Mg₂HgZnSe₄ in #25 by PET-OMat-S (machine-learned potential) => bulk modulus K 46 GPa
Rb3CrO3F3 in R3 by HISS => bulk modulus K 31 GPa
ZrAuIn in #187 by PET-OMAD-S (machine-learned potential) => bulk modulus K 119 GPa
KLiS in #187 by WC => bulk modulus K 28 GPa
In₄GaN₅ in #82 by PET-MAD-S 1.6 (machine-learned potential) => bulk modulus K 147 GPa
TaNbN₂ in #25 by PET-MAD-S 1.6 (machine-learned potential) => bulk modulus K 286 GPa
HfGeN₂O in #107 by DFT (PBEsol) => bulk modulus K 149 GPa
AuInS₂ in #166 by DFT (PBEsol) => bulk modulus K 66 GPa